| Compound | Case | Functional | Remark | log10(kf/s⁻¹) at 200 °C | log10(kf/s⁻¹) at 300 °C | log10(kf/s⁻¹) at 400 °C |
|---|---|---|---|---|---|---|
| the reaction HCHO* → HCO* + H* on Ru(0001) precovered with 1.9 chd per nm² | 1.59 nm² cell, chd: 1,3-cyclohexadiene | harmonic transition-state theory on rev-vdW-DF2 | this method missed its lab check on clean surfaces' barriers | 13.0 | 13.1 | 13.1 |